Sr3RhPd in P21/c; r2SCAN; volume magnetization μ0M: 0.010 T; spin polarization at the Fermi level: -11 %
Ba2Ga3Ge in Pmm2; r2SCAN; Ga–Ga nearest-neighbor distance: 2.49 angstrom; minimum Ga–Ge interatomic distance: 2.54 angstrom; minimum Ba–Ga interatomic distance: 3.57 angstrom; minimum Ba–Ge interatomic distance: 3.58 angstrom